Within r2SCAN+rVV10, interstitial S inside the layer in free-standing monolayer 2H-MoS2 (remark: the same atoms are lower as another defect; such values missed their lab check) is found to have a transition level above valence band (0/-1) of 1.85 eV, a transition level below conduction band (0/-1) of -0.08 eV and a transition level relative to the vacuum level (0/-1) of -4.31 eV. A missing In atom in cubic indium phosphide (F-43m) (net spin 1 μB at charge 0 and 2 μB at charge -1, in a metastable form at charge 0) was studied in r2SCAN meta-GGA (remark: the same atoms are lower as another defect; may be a broken-symmetry spin state; the spin is unsure; this method missed its lab check), where its transition level above valence band (0/-1) equals 0.14 eV and its transition level below conduction band (0/-1) equals 0.89 eV. Within HSE06 (relaxed in HSE06), O_i in a-In-Ga-Zn-O (In:Ga:Zn = 1:3:6) (at a site where it rests at charge 0 as a peroxide ion, with O bonded to Ga at 1.93 Å, Ga at 1.95 Å, and O bonded to Zn at 1.97 Å, Zn at 2.05 Å) (remark: a learned potential made the glass; not checked against measurements, and a related check on crystals missed; one site in one model) is found to have a transition level above valence band (0/-2) of 1.68 eV. Na on C's site in 3C-SiC (F-43m) was studied in r2SCAN with HSE06 band edges (remark: an unsure finite-size correction), where its transition level above valence band (+3/+2) equals 1.07 eV and its transition level below conduction band (+3/+2) equals 1.16 eV. The W interstitial in PZT 50/50 (R3m) was studied in HSE06 hybrid DFT (remark: a lower state may be missing; spin-orbit coupling matters here, and is left out; less sure for a partly filled d or f shell; the host's gap is unsure; this method missed its lab check), where its transition level above valence band (+1/0) equals 3.21 eV, its transition level below conduction band (+1/0) equals 0.72 eV, its transition level above valence band (0/-2) equals 3.26 eV and its transition level below conduction band (0/-2) equals 0.66 eV. Within DD-PBE0 on r2SCAN geometries, gold interstitial in amorphous As2Se3 (mean over cells' lowest sites) (remark: not checked against measurements; a learned potential made the glass; the guest binds to a flaw of the glass in some cells; a charge between them is left out, as it didn't stay on the guest) is found to have a transition level above valence band (+3/+1) of 0.15 eV. Within r2SCAN+rVV10, Sb adsorbed on free-standing single-layer 2H-MoTe2 (remark: such values missed their lab check) is found to have a transition level above valence band (+1/0) of 0.20 eV, a transition level below conduction band (+1/0) of 0.97 eV, a transition level relative to the vacuum level (+1/0) of -4.87 eV, a transition level above valence band (0/-1) of 1.21 eV, a transition level below conduction band (0/-1) of -0.04 eV and a transition level relative to the vacuum level (0/-1) of -3.86 eV. Within rev-vdW-DF2, substitutional Rh on the W site in freestanding 2H-WS2 monolayer (remark: such values missed their lab check) is found to have a transition level above valence band (0/-1) of 1.31 eV, a transition level below conduction band (0/-1) of 0.56 eV, a transition level relative to the vacuum level (0/-1) of -4.62 eV, a transition level above valence band (-1/-2) of 2.53 eV, a transition level below conduction band (-1/-2) of -0.67 eV and a transition level relative to the vacuum level (-1/-2) of -3.40 eV. Within HSE06 hybrid DFT, the F-F pair (F_O–F_O) in o-hafnium oxide (Pca2_1) (in its lowest form at each charge) (remark: the pair may not be bound; not checked against measurements) is found to have a transition level above valence band (+2/0) of 5.21 eV, a pressure coefficient of the transition level's height above the valence band (+2/0) of 2 meV/GPa and a pressure coefficient of the transition level's depth below the conduction band (+2/0) of 7 meV/GPa. Interstitial H in FeSi-type RuSi (P213) was studied in r2SCAN with HSE06 band edges + a hydrogenic model with r2SCAN's band mass (remark: an unsure finite-size correction; spin-orbit coupling matters here, and is left out; a level near a band edge may be too shallow; this method missed its lab check), where its transition level above valence band (+1/0) equals 0.73 eV and its transition level below conduction band (+1/0) equals 0.01 eV. A missing Si atom in hafnium silicate (I4_1/amd) (net spin 1 μB at charge -3 and 0 μB at charge -4, in a metastable form at charge -4) was studied in HSE06 hybrid DFT (remark: one charge is never the lowest (negative U)), where its transition level above valence band (-3/-4) equals 3.06 eV and its transition level below conduction band (-3/-4) equals 4.19 eV. Within HSE06 hybrid DFT, Zr on Zn's site in zinc-blende ZnSe (F-43m) (remark: less sure for a partly filled d or f shell; the host's gap may be too narrow) is found to have a transition level above valence band (+2/+1) of 1.30 eV, a transition level below conduction band (+2/+1) of 1.12 eV, a transition level above valence band (+1/0) of 2.22 eV and a transition level below conduction band (+1/0) of 0.20 eV. Within HSE06 hybrid DFT, Be on Al's site next to a vacancy of Al in wurtzite AlN (P63mc) (net spin 1 μB at charge -1 and 0 μB at charge -2) (remark: the spin is unsure; may be a broken-symmetry spin state; the pair isn't bound at some charges) is found to have a transition level above valence band (-1/-2) of 2.26 eV and a transition level below conduction band (-1/-2) of 3.34 eV. H adatom on free-standing monolayer SnO was studied in r2SCAN+rVV10 (remark: one charge is never the lowest in HSE06 (negative U); such values missed their lab check), where its transition level above valence band (+1/0) equals 1.91 eV, its transition level below conduction band (+1/0) equals 1.51 eV, its transition level relative to the vacuum level (+1/0) equals -3.94 eV, its transition level above valence band (0/-1) equals 1.63 eV, its transition level below conduction band (0/-1) equals 1.78 eV and its transition level relative to the vacuum level (0/-1) equals -4.22 eV. A F atom occupying a Se lattice site in 2H-tungsten diselenide was studied in G₀W₀@r2SCAN + r2SCAN+rVV10 relaxation energies (remark: not converged with the cell's size; not checked against measurements), where its transition level above valence band (+1/0) equals 0.84 eV and its transition level above valence band (0/-1) equals 1.34 eV. Ru on La's site in hexagonal La2O3 (P-3m1) was studied in HSE06 hybrid DFT (remark: less sure for a partly filled d or f shell; r2SCAN misplaces the host's 4f levels; the host's gap may be too narrow), where its transition level above valence band (-1/-2) equals 3.80 eV, its transition level below conduction band (-1/-2) equals 1.47 eV, its transition level above valence band (-2/-3) equals 4.24 eV and its transition level below conduction band (-2/-3) equals 1.04 eV. Within HSE06 hybrid DFT, isolated Cr adatom on an unsupported hBN monolayer (remark: the electrons may not be bound; such values missed their lab check) is found to have a transition level above valence band (0/-1) of 5.76 eV and a transition level relative to the vacuum level (0/-1) of -0.81 eV. Within dielectric-dependent range-separated hybrid r2SCAN, H adatom on free-standing monolayer GaSe (remark: the same atoms are lower as another defect; such values missed their lab check) is found to have a transition level above valence band (+1/-1) of 2.24 eV, a transition level below conduction band (+1/-1) of 1.50 eV and a transition level relative to the vacuum level (+1/-1) of -4.55 eV. The B-H pair (B_Si–H_i) in beta-silicon nitride (in its lowest form at each charge) was studied in HSE06 hybrid DFT (remark: the pair may not be bound; not checked against measurements), where its transition level above valence band (0/-2) equals 4.10 eV, its pressure coefficient of the transition level's height above the valence band (0/-2) equals 3 meV/GPa and its pressure coefficient of the transition level's depth below the conduction band (0/-2) equals 10 meV/GPa. A Ru atom occupying an Al lattice site in Al3YN4 (Cm) (an ordered alloy, on the 2a site with 4 N neighbours at a mean 1.95 Å) was studied in HSE06 hybrid DFT (remark: less sure for a partly filled d or f shell; the host's gap may be too narrow), where its transition level above valence band (0/-1) equals 2.54 eV, its transition level below conduction band (0/-1) equals 1.20 eV, its transition level above valence band (-1/-2) equals 3.40 eV and its transition level below conduction band (-1/-2) equals 0.34 eV. Within HSE06 hybrid DFT, a C atom occupying a Mo lattice site in 2H-molybdenum diselenide (remark: a charge may not be stable) is found to have a transition level above valence band (+1/0) of 0.16 eV, a transition level below conduction band (+1/0) of 1.25 eV, a transition level above valence band (0/-1) of 0.36 eV, a transition level below conduction band (0/-1) of 1.06 eV, a transition level above valence band (-1/-2) of 1.17 eV and a transition level below conduction band (-1/-2) of 0.24 eV. Within HSE06 hybrid DFT, a Zr atom occupying a Ge lattice site in hexagonal germanium dioxide (remark: less sure for a partly filled d or f shell; the carriers may be the host's own; a charge may not be stable; the host's gap may be too narrow) is found to have a transition level above valence band (+2/0) of 0.72 eV and a transition level below conduction band (+2/0) of 5.14 eV. Within HSE06 hybrid DFT, a P atom occupying an O lattice site in disilicon dinitride oxide (Cmc2_1) (remark: a charge may not be stable; the carriers may be the host's own; the host's gap may be too narrow; not checked against measurements) is found to have a transition level above valence band (+3/+2) of 0.53 eV and a transition level below conduction band (+3/+2) of 6.06 eV. A Na atom occupying an Al lattice site in alpha-alumina (R-3c) was studied in r2SCAN with HSE06 band edges + a polaron self-interaction correction (remark: the host's gap may be too narrow), where its transition level above valence band (-1/-2) equals 2.51 eV and its transition level below conduction band (-1/-2) equals 5.60 eV.